First-principles data

r2SCAN, with independent particles predicts that Na5Pd2Tl5 (C2/m, No. 12) has an optical constant k of the film at 365 nm of 2.34 and a film refractive index at 365 nm of 1.07.
strained cells' levels (r2SCAN, without spin-orbit coupling) gives NaCl-type KH a conduction-band deformation potential of 0.1 eV.
r2SCAN+U gives CuV2O6 (P-1, No. 2) (remark: the magnetic order is undecided) a lowest energy among non-FM spin configurations, referenced to FM of -0.4 meV per magnetic atom.
r2SCAN+rVV10 gives YSc3S6 (P21/m, No. 11) an atomic volume of 20.1 Å³/atom.
HSE06 gives MgHg4Te5 (I-4m2, No. 119) a computed band gap Eg of 0.43 eV.
r2SCAN gives CaCu4Ga (P-6m2) a r2SCAN plasma frequency of 6.52 eV, a ρ(300 K) for 8 nm × 8 nm wire from r2SCAN of 11.4 μΩ·cm, a phonon-limited resistivity at 77 K from the Ziman formula (r2SCAN) of 1.59 μΩ·cm, a Drude mean free time of electrons at 300 K from the r2SCAN functional of 13.1 fs, a temperature coefficient of the phonon-limited resistivity at 300 K in r2SCAN of 0.353 % per K and a resistivity anisotropy ρ_max/ρ_min (r2SCAN) of 1.95.
r2SCAN predicts that Th3C2Cl (P63/mmc, No. 194) has an atomic volume of 21.4 Å³/atom.
r2SCAN predicts that TiAuAl (P63/mmc) has an atomic volume of 16.4 Å³/atom.